Computed values

- ScV2Ni2N5 in Cmmm: PBE (remark: doubtful: it includes the strain energy of another functional's geometry) formation energy -0.11 eV atom⁻¹
- Ge4SSe3 in Pmc2_1, 2D sheet, 1 ML: rev-vdW-DF2 cleavage energy E_cl 0.48 J m-2
- Sn3CaSe2S2 in P4/mmm: LDA (remark: doubtful: it includes the strain energy of another functional's geometry) mixing energy relative to CaSn3Se4 and CaSn3S4 in the Pm-3m structure 17.65 meV atom⁻¹
- Hf3ZrC2N2 in Pm, neutral N vacancy (next to 4 Hf and 2 Zr), 32-atom cell, from the pure elements: LDA (remark: doubtful: it includes the strain energy of another functional's geometry) energy of formation 4.33 eV
- GaSe (gallium selenide), neutral Ga-on-Se antisite defect (GaSe) in a sheet, Se-rich environment, 36 atoms per supercell: LDA (remark: doubtful: it includes the strain energy of another functional's geometry) energy of formation 4.03 eV
- Fe3Mn2, slab cut parallel to the (100) plane, ~10 Å thick ({211} of the parent cubic lattice), outermost Mn replaced by Co: LDA (remark: doubtful: the cells may be in different spin or electronic states, so their differences needn't come from the stated change) WF 4.97 eV
- GaCu2ScO4 in P-3m1, Cd substitutional on Ga (CdGa), substitution level 1/4: r2SCAN net magnetic moment of the simulation cell (spin only) 1 μB, maximum atom-resolved spin moment 0.116 μB
- Pd2Pt2Se4TeS3, 2D sheet: PBEsol (remark: doubtful: it includes the strain energy of another functional's geometry) formation energy -0.23 eV atom⁻¹